Calculated properties

| Crystal | Space group | System | Functional | ¹²¹Sb Mössbauer isomer shift [mm/s] |
|---|---|---|---|---|
| Sb(SO4)F | #9 | element: Sb | r2SCAN, calibrated | -7.60 |